Q: What does LDA give for a bilayer of GaSe-type Ga2SSe (Se-Ga-Ga-S from the bottom) on PtSe2 sliding from AbC AccA to AbC BaaB stacking (sites labeled bottom to top, uppercase for anions and lowercase for cations, strained to the same lattice parameter) (remark: not checked against measurements)?
A: The peak interlayer shear stress (out of AbC BaaB stacking) is 431 MPa.